Calculations on Ag on Hf's site in monoclinic HfO2 (space group P21/c) (charge -2, spin 1/2, about C1 symmetry, nucleus: Ag with 4 O at 2.06 to 2.23 Å, part of the defect and with the most spin) with r2SCAN on HSE06 geometries (remark: transition-metal guests' couplings missed their lab check; the orbital term is left out, and may be large) yield a ¹⁰⁷Ag isotropic hyperfine parameter A_iso of 112 MHz and a ¹⁰⁷Ag dipolar hyperfine coupling T (A∥ = a_iso + 2T) of 31.8 MHz.

Calculations on a Ga_{Zn}-Ag_{Zn} pair in B4 ZnO (charge +1, spin 1/2, about C1 symmetry, nucleus: Ag with 4 O at 2.08 to 2.43 Å, part of the defect and with the most spin) with HSE06 (remark: transition-metal guests' couplings missed their lab check; the orbital term is left out, and may be large) yield a ¹⁰⁷Ag isotropic hyperfine parameter A_iso of 81.3 MHz and a ¹⁰⁷Ag dipolar hyperfine coupling T (A∥ = a_iso + 2T) of 28.1 MHz.